formula, symmetry, method, remark, result
trigonal O8P2PbZr, "P-3m1, trigonal", r2SCAN, without LO-TO splitting, top zone-centre optical mode 1195 cm-1
Ca2WSeO8, I-4, HSE06+BSE, -, binding energy of the first direct exciton 1.613 eV; EX (lowest bright state) 4.446 eV; n_BSE(589 nm) 1.960
orthorhombic S2Sc2Te, "Immm, orthorhombic", HSE06, -, theoretical band gap 1.60 eV
monoclinic Cu2STe2Ti, "C2/m, monoclinic", r2SCAN+D3(BJ), -, theoretical Eg^dir 0.255 eV